First-principles data

[binary-encounter-Bethe (BEB) theory on Hartree-Fock orbitals with an ωB97M-V threshold] gaseous SiH3(NEt2), name: (diethylamino)silane (remark: not checked against measurements): electron-impact ionization rate coefficient (Maxwellian electrons, kT = 2 eV) = 4.3e-16 m³/s, electron-impact ionization rate coefficient (Maxwellian electrons, kT = 3 eV) = 3.2e-15 m³/s, electron-impact ionization rate coefficient (Maxwellian electrons, kT = 5 eV) = 2.1e-14 m³/s, electron-impact ionization rate coefficient (Maxwellian electrons, kT = 10 eV) = 1.1e-13 m³/s
[HSE06] H-decorated O vacancy near the interface of amorphous Al2O3 on amorphous InGaZnO4, 2.5 Å into the amorphous InGaZnO4 from interface 2 (remark: one site in one model; a nearby site is lower; a lower state of another sort isn't counted; a lower structure may be missing; the passivant doesn't stay bonded at the defect; includes a wider rearrangement of the stack; its depth differs with its charge; not checked against measurements): binding energy (positive if bound) relative to a free H atom (Fermi level at the VBM of amorphous InGaZnO4) = 6.33 eV, binding energy (positive if bound) relative to a free H atom (Fermi level at mid-gap of amorphous InGaZnO4) = 5.02 eV
[r2SCAN+rVV10] Rh lattice-matched in-plane to an Au(111) substrate, 3 monolayers: work function = 4.76 eV, shortest distance from the first layer to substrate Au = 2.81 Å, Bader charge per atom of the first layer = 0.05 e, magnitude of the top layer's Hirshfeld spin moment per atom = 1.34 μB, top layer's d-band centre relative to the Fermi level = -1.62 eV
[PBEsol on HSE06 geometries] β-Si3N4 (P63/m), Sb on Si's site, charge 0, spin 1/2, about Cs symmetry, nucleus: Si with 4 N at 1.70 to 1.73 Å, 3.23 Å from the atom with the most spin (remark: this charge is never the stable one): net spin on the atom (in its Voronoi cell) = 0.006 electrons
[LAK on r2SCAN geometries] non-crystalline Ga2O3, O atom (neighbours Ga at 1.85 Å (which has 4 O), Ga at 1.88 Å (5 O), Ga at 1.93 Å (3 O); 3.13 Å from the defect) at an O vacancy holding one H (charge 0; as H on metal; the missing O was bonded to 3 Ga; nearest metals Ga at 1.8 Å, Ga at 2.2 Å, Ga at 2.2 Å, Ga at 3.0 Å and Ga at 3.2 Å) (remark: a learned potential made the glass; this form is never the stable one in HSE06): net s spin on the atom (in its PAW sphere) = 0.010 electrons, net p spin on the atom (in its PAW sphere) = 0.068 electrons
[transition-state theory on rev-vdW-DF2//r2SCAN+rVV10] bare W(110), reaction Hf(OtBu)4 → C16H35HfO4* + H* (by C-H scission; Hf(OtBu)4 = tetrakis(tert-butoxo)hafnium), 1.48 nm² cell, gas at 10 Pa (remark: this method missed its lab check on sticking probabilities): log10 of the net rate per site in s⁻¹, ignoring competing reactions (150 °C) = 4.1, log10 of the net rate per site in s⁻¹, ignoring competing reactions (250 °C) = 4.0, log10 of the net rate per site in s⁻¹, ignoring competing reactions (350 °C) = 4.0, log10 of the net rate per site in s⁻¹, ignoring competing reactions (450 °C) = 4.0
[ωB97M-V//ωB97X-D3(BJ)] dissociation of gaseous WO(NH2)⁻ into WO and NH2⁻ (remark: not checked against measurements; a ground state's spin is unsure): dissociation energy at 0 K = 4.51 eV
[HSE06 on r2SCAN geometries] amorphous InZnO_x (In/Zn = 1/1), Zn atom (bonded to 4 O; 3.46 Å from the defect) at an O vacancy holding one H (charge +1; as H on metal; the missing O was bonded to 2 In and 1 Zn; nearest metals Zn at 1.9 Å, In at 1.9 Å, In at 2.1 Å, Zn at 3.4 Å and Zn at 3.5 Å) (remark: such values missed their lab check; a learned potential made the glass): quadrupole coupling C_Q of ⁶⁷Zn = 24.2 MHz
[HISS + transition-state theory with a kT/h prefactor] germanium dangling bond with three silicon neighbors near the interface between SiO2 and relaxed Si0.75Ge0.25(001), 0.5 Å into the Si0.75Ge0.25 from interface 2, total charge +1, reaction: Ge-H + H in a bond of the channel → bare Ge + H2 (remark: one path at one site in one model; the reactants have a lower arrangement; the same calculation in HSE06 missed its lab check): log10 of the zero-point-corrected forward rate per second (at 125 °C) = 0.7, log10 of the zero-point-corrected forward rate per second (at 400 °C) = 5.9
[r2SCAN] orthorhombic TiSi2 (Cmcm, No. 63), diffusion of interstitial oxygen, at the highest saddle for diffusion within the (010) plane, O next to 3 Si and 1 Ti (remark: rough, from a coarse k-mesh): relaxation volume = 11.4 Å³
[r2SCAN+rVV10] BuPO3H2 adsorbed on Ru(0001), with a full layer of H in fcc hollows, coverage 0.63 per nm², intact: net Bader charge on the adsorbate = -0.02 e, work function change on adsorption = -0.37 eV
[r2SCAN+rVV10] amorphous SiO2 with 4.1 × 10¹⁴ OH groups/cm², reaction O-H* + SiMe3(NHSiMe3) → O-SiMe2(NHSiMe3)* + CH4 (first ligand exchange), 1.45 nm² cell (remark: one patch of a glass that a learned potential made): change in the cell's outward dipole (after the step, with any gaseous product gone, from the surface before the step) = 0.24 e Å
[HSE06] monoclinic InGaZnO4 (P2/m, No. 10), nitrogen interstitial (N_i), with its cations ordered, in its lowest form at each charge (remark: the supercell may bias an open shell's anisotropy; not checked against measurements): slope of the formation energy with tensile biaxial strain in the (001) plane (charge 0) = -25 meV/%, slope of the formation energy with tensile strain under uniaxial stress along [100] (charge 0) = -27 meV/%
[PBEsol] hydroxylated α-Al2O3(0001) surface with 15.3 bridging OH groups per nm², band of the bend of OH bonded to two Al (the 2nd highest in wavenumber of 3 such; 2 modes per cell) at the reacting site after the step O-H* + SiMe3(NMe2) → O-SiMe3* + HNMe2, 1.4 nm² cell (remark: such values missed their lab check in r2SCAN+rVV10; the product may have lower forms; less sure, as it couples to atoms that were held): harmonic wavenumber (intensity-weighted mean) = 803 cm-1
[rev-vdW-DF2//r2SCAN+rVV10] bare (100) face of TiN, reaction MoO2Cl2 → MoO2Cl* + Cl* at a full inhibitor layer of thiophene (bound by thiophene → C4H3S* + ½ H2; 3.9 per nm²), less one molecule per cell,, 1.78 nm² cell (remark: not checked against measurements; its electronic state is in doubt; the inhibitors move aside, over an unknown barrier): transition-state energy (relative to the separated reactants) = -2.91 eV, activation barrier (from the adsorbed state) = 0.77 eV, shift of the transition-state energy by the inhibitor (inhibited less uninhibited surface, each at its best site) = 0.34 eV, reaction energy (from the separated reactants to the adsorbed products) = -3.30 eV
[HSE06 ΔSCF on r2SCAN+rVV10 geometries] amorphous HfO2 with 6.7 OH per nm², N atom (in C8H25N4Sn; bonded to H, 2 C and Sn; donating an H bond to O) of reacted Sn(NMe2)4 (turned into C8H25N4Sn (with H from the slab, on Hf and O)), coverage 0.84 per nm² (remark: not checked against measurements; one small patch, and a learned potential made the glass; other products may be lower): core-level N 1s binding-energy shift (relative to N bonded to 2 C and Sn in gaseous Sn(NMe2)4) = 1.09 eV
[r2SCAN on r2SCAN+rVV10 geometries] Si0.5Ge0.5(100)-(2×1), with one H on each dimer atom, surface Si atom (bonded to Si and Ge, and to 2 F of the adsorbate; level with the adsorbate-free surface's top heavy atom) beside reacted SF6 (split into F4S (with no bond to the surface) and 2 × F (on Si)), coverage 0.82 per nm² (remark: one random arrangement of the alloy; other products may be lower): Bader charge of Si (ground state) = 1.58 e, Bader charge of Si (with the core hole, counting its charge) = 1.12 e
[LAK] interstitial H in a stack of monoclinic HfO2(010) between W(110) electrodes, 10.2 Å from the electrode's outer plane at interface 2, in the monoclinic HfO2, 9.4×10¹³ per cm² (remark: one site in one model; only one void was searched; not checked against measurements): formation energy at the electrode's Fermi level (against H2 molecules) = 1.54 eV
[r2SCAN] O interstitial in amorphous In-Ga-Zn-O (In:Ga:Zn = 5:1:3), charge 0, as a peroxide ion, with O bonded to In at 2.15 Å, In at 2.15 Å, Ga at 2.33 Å, and O bonded to Ga at 1.91 Å, In at 2.51 Å (remark: a learned potential made the glass): O-O bond length = 1.492 Å, highest harmonic wavenumber of the defect's atoms, with the host held = 870 cm-1, mean Bader charge of that O = -0.71 e
[LAK on r2SCAN geometries] non-crystalline In–Ga–Zn oxide with [In]:[Ga]:[Zn] = 3:1:2, Zn atom (bonded to 6 O at 2.05 to 2.42 Å), defect-free, quenched sample 6 (remark: such values missed their lab check; a learned potential made the glass): quadrupole coupling C_Q of ⁶⁷Zn = 13.0 MHz
[r2SCAN+rVV10] polar Pca2₁ phase of Hf0.5Zr0.5O2 with 6.25 cat.% Al and compensating vacancies on 1.56% of O sites, (111) film at +2% biaxial strain, one quasi-random Hf15Zr15Al2O63 cell, lowest unconstrained path found for polarization reversal in 32 formula units (remark: not checked against measurements): switching barrier = 27.0 meV per formula unit
[PBE0-D3(BJ)//ωB97X-D3(BJ)] the gas-phase dissociation Ta(O)H → TaH + O (remark: not checked against measurements; includes a large, rough spin-orbit shift; a ground state's spin is unsure): bond dissociation energy at 0 K = 8.11 eV
[scalar-relativistic PBE0] C + Ga system (two neutral atoms in free space), lowest electronic state found, relative to the separate atoms (remark: not checked against measurements): interaction energy (0.4 Å apart) = 762.8 eV, interaction energy (0.45 Å apart) = 542.9 eV, interaction energy (0.5 Å apart) = 388.7 eV, interaction energy (0.6 Å apart) = 210.1 eV, interaction energy (0.7 Å apart) = 121.6 eV, interaction energy (0.8 Å apart) = 73.99 eV
[scalar-relativistic MP2] Mg + Cl system (two neutral atoms in free space), lowest electronic state found, head-on collision, by centre-of-mass energy (remark: not checked against measurements): distance of closest approach (at 1 eV) = 1.630 Å, distance of closest approach (at 3 eV) = 1.558 Å, distance of closest approach (at 10 eV) = 1.401 Å, distance of closest approach (at 30 eV) = 1.171 Å, distance of closest approach (at 100 eV) = 0.846 Å, distance of closest approach (at 300 eV) = 0.609 Å
[r2SCAN on HSE06 geometries] diamond cubic Si (Fd-3m), Fe on Si's site, charge -1, spin 5/2, about Td symmetry, nucleus: Si with 3 Si at 2.34 Å and 1 Fe at 2.39 Å, 2.39 Å from the atom with the most spin, mean of 4 alike (remark: the isotropic part lacks core polarization): isotropic ²⁹Si hyperfine coupling a = -6.73 MHz, axial ²⁹Si hyperfine coupling b (A∥ = a + 2b) = -3.03 MHz
[a collision-limit estimate on r2SCAN-D4//PBE0-D3(BJ)] gas-phase reaction In(nacnac) → In + nacnac, nacnac: N,N'-dimethyl-2,4-pentanediiminato (remark: not checked against measurements; spin-orbit coupling is treated only roughly): log10 of an upper bound on the high-pressure rate constant in s⁻¹ (200 °C) = -17.9, log10 of an upper bound on the high-pressure rate constant in s⁻¹ (300 °C) = -11.7, log10 of an upper bound on the high-pressure rate constant in s⁻¹ (400 °C) = -7.3
[LAK on r2SCAN geometries] amorphous In-Ga-Zn oxide (In:Ga:Zn = 1:4:1), Zn atom (neighbours O at 1.94, 1.95, 2.26 and 2.36 Å; H at 1.58 Å; nearest metal Ga at 2.92 Å; 1.58 Å from the defect) at interstitial H (charge -1; as H on metal; nearest metals Zn at 1.6 Å, Ga at 1.8 Å, Ga at 2.7 Å, Ga at 3.4 Å and Ga at 3.4 Å) (remark: such values missed their lab check; a learned potential made the glass; usually not the lowest form at this charge): quadrupole coupling C_Q of ⁶⁷Zn = 28.6 MHz, field-gradient asymmetry η = 0.65
[ωB97M-V//ωB97X-D3(BJ)] gaseous FeOCl2, name: dichlorooxoiron (remark: spin-contaminated): change in the cation's energy on relaxing from the neutral's geometry (the cation is rearranged) = -1.06 eV
[r2SCAN + Landauer transport] face-centred cubic Ir(111) / C / face-centred cubic Ir(111) stack with C at 6.9 × 10¹⁴ cm⁻², listed from the bottom up, close-packed rows parallel, the two leads aligned (remark: this method missed its lab check on sharp joins of pure metals; an idealized interface): specific resistance = 0.619 fΩ m², mean electron reflection probability = 54.0 %, Landauer conductance per area = 0.8720 ×10¹⁵ S/m²
[r2SCAN+rVV10] short-circuited thin-film capacitor of (001)-oriented P4mm BaTiO3 contacted by the VO2 planes of two SrVO3(001) electrodes, 17 cation planes thick, ending in BaO, cubic perovskite SrVO3 strained to fit the film, abrupt single-domain model (remark: not checked against measurements; carriers spilled into the film in r2SCAN+rVV10, so barriers and fields reflect a pinned band edge, not the interface): out-of-plane electric field in the film (negative if it opposes the polarization) = -1.9 MV/cm
[PBEsol] one Mo atom coadsorbed with 0.25 monolayer of N on Cu(100) (remark: not checked against measurements; the adatom is metastable, as it's lower once it enters or rearranges the surface; the added element's arrangement is assumed): hopping diffusion barrier in the easiest direction = 1.393 eV
[ωB97M-V/C-PCM//B3LYP-D4] aqueous-phase Si–Cl scission of SiH3-Cl by the HF2⁻ ion, 3 further explicit waters, etchant at 1 mol/L, associative path (remark: this method missed its lab check; no saddle was found, so a constrained structure stands in for it): Gibbs energy of the first transition state relative to the separated reactants (Si-F forms, 25 °C) = 28.4 kJ/mol, Gibbs energy of the second transition state relative to the separated reactants (Si-Cl breaks, 25 °C) = -22.2 kJ/mol